DFT results

formula & space group & case & theory & maximum first-shell bond length around boron [Å] & strain along the (100) plane normal [%] \\
\hline
B$_3$N$_2$P & Imm2 & -1% biaxial strain parallel to (100) & r²SCAN & 1.664 & 0.283 \\